1. ZnInAl [P4/nmm]: r2SCAN+D3(BJ) (remark: doubtful) density of states within about 0.4 eV of the Fermi level 0.305 states/eV per atom
2. Ti₃Ni₃InGa₂ [Amm2, no. 38]: DFT (LDA) density of states within about 0.4 eV of the Fermi level 0.657 states/eV per atom
3. PtIn [R-3m]: DFT (LDA) density of states within about 0.4 eV of the Fermi level 0.367 states/eV per atom
4. Ir₂Pd₃ [C2/m, no. 12]: LAK density of states within about 0.4 eV of the Fermi level 1.186 states/eV per atom
5. Zn₃Pt₆CoNi₂ [C2/m, no. 12]: AM05 density of states within about 0.4 eV of the Fermi level 0.866 states/eV per atom, spin polarisation near the Fermi level -32.30 %, largest spin moment on one atom 1.797 μB
6. Si4As7N [R3]: SCAN density of states within about 0.4 eV of the Fermi level 0.164 states/eV per atom
7. Sn₃Ge₂CPb₂ [R3m, no. 160]: DFT (LDA) density of states within about 0.4 eV of the Fermi level 0.203 states/eV per atom, highest zone-centre vibration of the computed cell 601.3 cm⁻¹
8. Y₄AsSb₃ [Cmmm, no. 65]: DFT-r2SCAN density of states within about 0.4 eV of the Fermi level 0.122 states/eV per atom
9. Hf3InN [Cmcm]: HSE12 density of states within about 0.4 eV of the Fermi level 0.334 states/eV per atom
10. Ag₁₀InSn [C2/m, no. 12], under biaxial strain of -1.5% in the (001) plane: DFT-r2SCAN density of states within about 0.4 eV of the Fermi level 0.279 states/eV per atom, mean in-plane stress, positive in tension -0.835 GPa
11. Pt₃Se₈ [R3̄, no. 148]: DFT-r2SCAN density of states within about 0.4 eV of the Fermi level 0.463 states/eV per atom
12. Ti3Ta3Al2C4 [P3m1]: GAM density of states within about 0.4 eV of the Fermi level 0.299 states/eV per atom
13. ScTiSi [P4/nmm, no. 129]: DFT-PBEsol density of states within about 0.4 eV of the Fermi level 0.921 states/eV per atom
14. MgSc₂Ti [Cmmm, no. 65]: r2SCAN+D3(BJ) density of states within about 0.4 eV of the Fermi level 1.000 states/eV per atom
15. Zr2PSeS [P2/m]: HSE03+SOC density of states within about 0.4 eV of the Fermi level 0.278 states/eV per atom
16. In₂Sc₃P₄N [Cm, no. 8]: r2SCAN+D3(BJ) density of states within about 0.4 eV of the Fermi level 0.164 states/eV per atom
17. Ba4PtP [P2/m]: optB88-vdW density of states within about 0.4 eV of the Fermi level 0.728 states/eV per atom
18. Mg₆IrRh₂Cu₃ [C2/m, no. 12], 12 GPa: DFT-r2SCAN density of states within about 0.4 eV of the Fermi level 0.297 states/eV per atom
19. InAlBSb₃ [Cm, no. 8]: vdW-DF3-opt2 density of states within about 0.4 eV of the Fermi level 0.113 states/eV per atom
20. Ti3Ag [P63/mmc]: DFT-PBEsol density of states within about 0.4 eV of the Fermi level 1.527 states/eV per atom, highest zone-centre vibration of the computed cell 261.5 cm⁻¹
21. IrPtO₄ [Cmmm, no. 65]: LDA+SOC density of states within about 0.4 eV of the Fermi level 0.499 states/eV per atom
22. Ti₂Ni₅Pd [I4/mmm, no. 139]: DFT-PBEsol density of states within about 0.4 eV of the Fermi level 0.798 states/eV per atom, shear modulus (Hill average) 106.5 GPa, Young's modulus (Hill average) 273.9 GPa, highest zone-centre vibration of the computed cell 297.2 cm⁻¹, energy of mixing from TiNi3 and TiPd3 in the Pm-3m structure 32.85 meV/atom, Poisson's ratio (Hill average) 0.286
23. CrFe₂Pd₂ [Fmmm, no. 69]: DFT-PBEsol (remark: doubtful) density of states within about 0.4 eV of the Fermi level 1.122 states/eV per atom, spin polarisation near the Fermi level -11.68 %, highest zone-centre vibration of the computed cell 285.9 cm⁻¹, largest spin moment on one atom 2.145 μB
24. FeZnAl [Fmm2, no. 42]: EV93 density of states within about 0.4 eV of the Fermi level 0.759 states/eV per atom, spin polarisation near the Fermi level -35.15 %, largest spin moment on one atom 1.521 μB